* LaGaSe2 (space group P21): HISS+SOC (remark: doubtful) hole mass (harmonic mean over directions) 0.571 m_e
* Mg2SiGeAs4 (space group I-4): AM05 hole mass (harmonic mean over directions) 0.191 m_e
* cubic MgHfIrAl (space group F-43m, no. 216): rSCAN hole mass (harmonic mean over directions) 0.618 m_e
* Mg5S4Se (space group C2/m): mTASK (remark: doubtful) hole mass (harmonic mean over directions) 0.677 m_e
* cubic MgHfF6 (space group Fm-3m, no. 225): DFT-LDA (remark: doubtful) hole mass (harmonic mean over directions) 3.162 m_e
* triclinic ordered MgAs0.5P3.5 (space group P1, no. 1): r²SCAN hole mass (harmonic mean over directions) 0.381 m_e, highest zone-centre vibration of the computed cell 480.5 cm⁻¹, energy of mixing from MgP4 and MgAs4 in the P21/c structure 10.63 meV/atom
* CsFeF6 (space group R-3m): rSCAN hole mass (harmonic mean over directions) 6.124 m_e, largest spin moment on one atom 2.514 μB
* BeCdZnS3 (space group Cm): r²SCAN hole mass (harmonic mean over directions) 0.507 m_e
* InGaAl3Sb5 (space group Imm2): TM hole mass (harmonic mean over directions) 0.143 m_e
* tetragonal Sr4PbS5 (space group I4/mmm, no. 139): r²SCAN hole mass (harmonic mean over directions) 0.262 m_e
* tetragonal ordered Cs0.5Rb1.5S (space group P-4m2, no. 115): WC hole mass (harmonic mean over directions) 2.123 m_e, shear modulus (Hill average) 7.38 GPa, Young's modulus (Hill average) 19.32 GPa, elastic constant C11 26.31 GPa, elastic constant C12 14.11 GPa
* trigonal LaYCN2O2 (space group P3m1, no. 156): DFT-LDA (remark: doubtful) hole mass (harmonic mean over directions) 1.683 m_e
* trigonal Cd3Zn3SeTe5 (space group P3m1, no. 156): GLLB-SC hole mass (harmonic mean over directions) 0.247 m_e
* orthorhombic InHfF5 (space group Imm2, no. 44): vdW-DF hole mass (harmonic mean over directions) 1.284 m_e
* monoclinic ordered MgSiP1.5As0.5 (space group C2, no. 5): mTASK hole mass (harmonic mean over directions) 0.401 m_e
* CuCd2As2O8 (space group P-1): r²SCAN (remark: doubtful) hole mass (harmonic mean over directions) 2.884 m_e
* tetragonal Cs2PtF4Cl2 (space group I4/mmm, no. 139): MGGAC hole mass (harmonic mean over directions) 2.620 m_e
* trigonal ZrSb2O6F2 (space group P-3m1, no. 164): r2SCAN+D3(BJ) (remark: doubtful) hole mass (harmonic mean over directions) 2.785 m_e
* rhombohedral GaZrCN (space group R3m, no. 160): DFT-LDA (remark: doubtful) hole mass (harmonic mean over directions) 0.317 m_e
* monoclinic CaPb2TeO6 (space group C2/m, no. 12): GGA-PBEsol hole mass (harmonic mean over directions) 1.709 m_e
* tetragonal YZrTaO6 (space group P42nm, no. 102): GGA-PBEsol hole mass (harmonic mean over directions) 2.296 m_e, shear modulus (Hill average) 86.21 GPa, Young's modulus (Hill average) 226.1 GPa, elastic constant C11 246.6 GPa, elastic constant C12 176.7 GPa
* HfSn2GeO8 (space group Pmmm): GGA-PBEsol hole mass (harmonic mean over directions) 1.765 m_e, shear modulus (Hill average) 95.16 GPa, Young's modulus (Hill average) 246.9 GPa, Poisson's ratio (Hill average) 0.297, longitudinal speed of sound in a polycrystal 6.712 km/s
* monoclinic ordered SrSiAs1.5P0.5 (space group C2, no. 5): GGA-PBEsol hole mass (harmonic mean over directions) 0.274 m_e, shear modulus (Hill average) 21.73 GPa, Young's modulus (Hill average) 57.11 GPa, highest zone-centre vibration of the computed cell 463.3 cm⁻¹, energy of mixing from SrSiAs2 and SrSiP2 in the I-42d structure 1.453 meV/atom, Poisson's ratio (Hill average) 0.314
* trigonal CaMg2Sb2 (space group P-3m1, no. 164), (0001)-plane biaxial strain: +3%, cell clamped out of plane: GGA-PBEsol hole mass (harmonic mean over directions) 0.191 m_e, energy relative to the unstrained cell 16.22 meV/atom, mean in-plane stress, positive in tension 2.934 GPa